First-principles data

DFT (r2SCAN) gives a neutral Ni antisite on the Cu site (Ni_Cu) (next to 12 Cu, 1 La and 1 Ni) in Cu₁₁NiLa (P1̄) (26-atom host supercell) a mean radial shift ⟨Δr⟩ of the defect's first neighbours (negative if inward) of -0.015 Å and a displacement d_max of the most displaced host atom of 0.060 Å.
DFT (r2SCAN) predicts that a neutral Ag antisite on the Pt site (Ag_Pt) (6-fold site) in Ag₆Pt₇ (R3̄m) (52-atom host supercell) has a mean radial shift ⟨Δr⟩ of the defect's first neighbours (negative if inward) of 0.093 Å and a displacement d_max of the most displaced host atom of 0.123 Å.
DFT (r2SCAN) predicts that a neutral vacant Y site (Vac_Y) in MnYSi (Pnma) (24-atom host supercell) has a mean radial shift ⟨Δr⟩ of the defect's first neighbours (negative if inward) of -0.012 Å and a displacement d_max of the most displaced host atom of 0.076 Å.
DFT (r2SCAN) predicts that a neutral Ca antisite on the Co site (Ca_Co) in RhCoCa₃O₆ (R3̄c) (44-atom host supercell) has a mean radial shift ⟨Δr⟩ of the defect's first neighbours (negative if inward) of 0.183 Å and a displacement d_max of the most displaced host atom of 0.189 Å.